A (111) slab of cuprite (Cu2O) (t_film = 4.9 Å) was studied in PBEsol+U, where its electron affinity (EA) equals 4.6 eV. Measurements on Cu2O (cuprite, Pn-3m) find an electron affinity of 3.1 eV (300 K, approximate).
Within r²SCAN, a (100)-oriented rutile SnO2 surface (P4_2/mnm, No. 136) (t_film = 12.1 Å) is found to have an electron affinity (EA) of 6.3 eV. In the lab, SnO2 (P42/mnm) shows an electron affinity of 4.8 eV.